Formula	Symmetry	Theory	Result
AlWOF5	I4/m	r²SCAN+U	theoretical smallest direct gap 1.26 eV
zinc-blende SnSi	-	HSE06	theoretical smallest direct gap 1.38 eV
BaY2Si3O10	P2_1/m, monoclinic	HSE06	theoretical smallest direct gap 6.69 eV; volumetric mass density 4.26 g cm⁻³; decomposition energy (negative if stable) -5 meV/atom
PbSi2O6	C2/c	r²SCAN+rVV10	theoretical smallest direct gap 2.16 eV